DFT results

* β-Hg [I4/mmm], (110) surface, 13.4 Å film: PET-OMAD-S (machine-learned potential) (remark: doubtful) specific surface energy 0.3 J m⁻²
* trigonal In₂TlP₃(112̄0) surface [P3m1, No. 156], slab thickness = 8.4 Å: DFT (PBEsol) specific surface energy 0.6 J m⁻²
* marcasite-type copper diselenide(001) surface, slab thickness = 9.5 Å: DFT (PBE) specific surface energy 0.3 J m⁻²
* InAlO3 [R3c], (11-20) surface, 10.3 Å film: PBE+D3 (remark: doubtful: it includes the strain energy of another functional's geometry) specific surface energy 1.6 J m⁻²
* monoclinic silver(II,III) oxide(010) surface [P2₁/c, No. 14], slab thickness = 13.8 Å: r²SCAN+D3(BJ) (remark: doubtful: it includes the strain energy of another functional's geometry) specific surface energy 1.3 J m⁻²
* monoclinic ordered Zr₀.₅Ti₀.₅Si(100) surface [P2₁/m, No. 11], slab thickness = 5.1 Å: DFT (r2SCAN) (remark: doubtful: it includes the strain energy of another functional's geometry) specific surface energy 1.9 J m⁻²
* orthorhombic TiNb(100) surface [Cmmm, No. 65], slab thickness = 4.8 Å: DFT (PBEsol) specific surface energy 2.1 J m⁻²
* tetragonal AgTi₂(101) surface [I4/mmm, No. 139], slab thickness = 11.4 Å: WC (remark: doubtful: it includes the strain energy of another functional's geometry) specific surface energy 2.1 J m⁻²
* orthorhombic tantalum(V) oxide(010) surface [Cmmm, No. 65], slab thickness = 6.6 Å: SevenNet-0+D3(BJ) (machine-learned potential) specific surface energy 0.8 J m⁻²
* monoclinic CdMg₂O₃(100) surface [C2/m, No. 12], slab thickness = 19.8 Å: DFT (PBEsol) specific surface energy 0.7 J m⁻²
* tetragonal ordered Hf₀.₅Ti₀.₅O₂(100) surface [I4̄m2, No. 119], slab thickness = 3.9 Å: PBEsol+U specific surface energy 0.9 J m⁻²
* orthorhombic ordered Ta₀.₅Nb₀.₅As₀.₅P₀.₅(100) surface [Imm2, No. 44], slab thickness = 10.0 Å: DFT-LDA specific surface energy 2.8 J m⁻²
* InGaAlAs3 [Imm2], (010) surface, 6.2 Å film: DFT (PBEsol) specific surface energy 0.7 J m⁻²
* CuAu-type BiNa(101) surface, slab thickness = 8.5 Å: DFT (PBE) specific surface energy 0.3 J m⁻²
* tetragonal thallium indium diselenide(101) surface [I4/mcm, No. 140], slab thickness = 10.4 Å: DFT (PBEsol) specific surface energy 0.5 J m⁻²
* orthorhombic Sr₃As₄(010) surface [Fdd2, No. 43], slab thickness = 4.4 Å: PBE+D3(BJ) (remark: doubtful: it includes the strain energy of another functional's geometry) specific surface energy 0.7 J m⁻²
* delafossite CuInO2 [R-3m], (11-20) surface, 5.0 Å film: MACE-MPA-0 (machine-learned potential) specific surface energy 0.9 J m⁻²
* orthorhombic NiTiSi(001) surface [Pnma, No. 62], slab thickness = 13.9 Å: PET-OMat-S (machine-learned potential) specific surface energy 2.4 J m⁻²
* rhombohedral FeCo(101̄0) surface [R3̄m, No. 166], slab thickness = 5.7 Å: DFT (PBEsol) specific surface energy 2.8 J m⁻²
* cubic cobalt(110) surface [Fm3̄m, No. 225], slab thickness = 8.6 Å: DFT (PBEsol) specific surface energy 2.9 J m⁻² [measured: Co (Fm-3m): mean surface energy 2.282 J/m² (high temperature, near melting point)]
* low cristobalite (silicon dioxide), (001) facet, slab thickness = 8.8 Å: DFT (PBEsol) specific surface energy 2.1 J m⁻² [measured: SiO2 (amorphous): mean surface energy 0.259 J/m² (296 K, surface enthalpy, dried precipitated silica gel, heat of solution calorimetry)]
* orthorhombic NbTa₂C₃(001) surface [Immm, No. 71], slab thickness = 4.7 Å: DFT (PBEsol) specific surface energy 3.8 J m⁻²
* trigonal ordered Cd₀.₅Hg₀.₅S₀.₅Se₀.₅(112̄0) surface [P3m1, No. 156], slab thickness = 6.4 Å: DFT (PBEsol) specific surface energy 0.3 J m⁻²
* cubic barium yttrium tantalate(110) surface, slab thickness = 9.0 Å: MACE-MPA-0+D3(BJ) (machine-learned potential) specific surface energy 1.6 J m⁻²